First-principles data

When hexagonal Zr2S (#194) is calculated with r²SCAN, the mean atomic volume is 20 Å3/atom.

When 119Sn Mössbauer spectroscopy of orthorhombic Sn3Sr7N2 (#65) is calculated with r²SCAN, the mean IS (vs. CaSnO3 or SnO2) is 1.97 mm/s.

We ran r2SCAN+U on monoclinic AgNiC2O6 (#15) and found that its CBM effective mass is 8.60 m_0.

When W2Mn3Fe (R-3m) is calculated with r²SCAN, the N_5d(EF) of W in states/(eV·W atom) is 0.67, the N_3d(EF) of Mn in states/(eV·Mn atom) is 0.68 and the N_3d(EF) of Fe in states/(eV·Fe atom) is 0.60.

We ran r²SCAN on orthorhombic CuNi3La (#74) and found that its Bader volume averaged over La sites is 21.5 Å3, its Bader volume averaged over Ni sites is 14.5 Å3 and its Bader volume averaged over Cu sites is 15.3 Å3.

When tetragonal BaLi2CsBr5 (#123) is calculated with r2SCAN+rVV10, the average net Bader charge per Cs atom is 0.86 e, the average net Bader charge per Li atom is 0.91 e, the average net Bader charge per Ba atom is 1.56 e and the average net Bader charge per Br atom is -0.85 e.

We ran r²SCAN on tetragonal Pd9FeHf2 (#123) and found that its average net Bader charge per Hf atom is 1.85 e, its average net Bader charge per Fe atom is 0.83 e and its average net Bader charge per Pd atom is -0.50 e.

We ran r2SCAN+rVV10 on rhombohedral AlZnSbTe (#160) and found that its C11 is 97.6 GPa, its C12 is 34.8 GPa, its C13 is 28.9 GPa, its C33 is 105 GPa, its C44 is 25.3 GPa and its C14 is -8.6 GPa.

We ran r²SCAN on tetragonal Al2Cu4MnTi (#123) and found that its electric field gradient Vzz at Ti is -1.43 ×10²¹ V/m², its ηQ(Ti) is 0.00, its absolute value of the nuclear quadrupole coupling constant of titanium is 8.54 MHz, its frequency of the uppermost Ti NQR line is 1.83 MHz, its electric field gradient Vzz at Mn is 0.37 ×10²¹ V/m² and its ηQ(Mn) is 0.00.

When tetragonal AgBS2 (#122) is calculated with r²SCAN, the CBM effective mass is 0.39 m_0.

When BaRu2Xe5F22 (Fmmm) is calculated with r²SCAN, the electron occupation of the 5p subshell per barium atom is 6.0, the VBM-referenced center of mass of the occupied Ba 5p partial DOS is -9.71 eV, the electron occupation of the 4d subshell per ruthenium atom is 5.2, the VBM-referenced center of mass of the occupied Ru 4d partial DOS is -4.24 eV, the electron occupation of the 5p subshell per xenon atom is 4.6 and the VBM-referenced center of mass of the occupied Xe 5p partial DOS is -2.53 eV.

When tetragonal Zn3Cu12Ge (#123) is calculated with r²SCAN, the ρλ along the worst axis is 9.60 ×10⁻¹⁶ Ω m².

When tetragonal InZn3Ag4Sr2 (#115) is calculated with r²SCAN, the compression modulus is 57 GPa.

We ran r²SCAN on α-AlNaH4 and found that its Bader volume averaged over Na sites is 9.5 Å3, its Bader volume averaged over Al sites is 5.6 Å3 and its Bader volume averaged over H sites is 13.2 Å3.

We ran r²SCAN on monoclinic GaInZnMg2 (#11) and found that its CIELAB lightness L* is 88, its CIELAB a* is 1, its b* value is -2 and its chroma in the CIE L*a*b* colour space is 2.

We ran r²SCAN on tetragonal Sn3GaPd4Ca2 (#115) and found that its real permittivity ε′ at 633 nm is -14 and its imaginary part of the dielectric function at 633 nm is 9.9.

When triclinic C16H20Co3N14O12 (#2) is calculated with r2SCAN+rVV10, the C11 is 27.9 GPa, the C12 is 18.7 GPa, the C13 is 15.3 GPa, the C22 is 54.6 GPa, the C23 is 13.1 GPa and the C33 is 50.5 GPa.

When monoclinic OsTi4Hf (#12) is calculated with r²SCAN, the electron occupation of the 5d subshell per hafnium atom is 3.2, the normalized first moment of the occupied Hf 5d projected density of states about EF is -1.95 eV, the electron occupation of the 3d subshell per titanium atom is 2.9, the normalized first moment of the occupied Ti 3d projected density of states about EF is -1.53 eV, the electron occupation of the 5d subshell per osmium atom is 7.1 and the normalized first moment of the occupied Os 5d projected density of states about EF is -2.90 eV.

When tetragonal CuLa2BaO5 (#108) is calculated with r2SCAN+U, the on-site magnetic moment m_Cu is 0.63 Bohr magnetons.

When rhombohedral Sn4Zn2Au (#166) is calculated with r²SCAN, the ε2 at 3 eV excluding the intraband (Drude) term is 12 and the ε2 at 5 eV excluding the intraband (Drude) term is 3.4.

When monoclinic ordered K1.5Na0.5TlI3 (#12) is calculated with r2SCAN+rVV10, the average net Bader charge per K atom is 0.82 e, the average net Bader charge per Na atom is 0.88 e, the average net Bader charge per Tl atom is 0.59 e and the average net Bader charge per I atom is -0.75 e.

We ran r²SCAN on Cu10Mn2Sb4S13 (I-42m) and found that its unsigned on-site spin magnetic moment (Mn, w/ SOC) is 4.05 Bohr magnetons.

We ran r²SCAN on monoclinic VAg2O3F (#14) and found that its B/G is 4.53, its longitudinal sound velocity vL is 4.04 km/s, its shear sound velocity is 1.67 km/s, its mean sound velocity vm is 1.89 km/s, its Debye temperature is 239 K and its minimum lattice thermal conductivity κ_min is 0.74 W/m·K.

When C10H6Br4Cl2HgN2 (P-4b2) is calculated with r2SCAN+rVV10, the E_form is -0.1 eV atom⁻¹.